First-principles data

B2Ni2Y in C2/c was studied in PBE, where its net magnetic moment μ equals 0.00 Bohr magnetons per atom.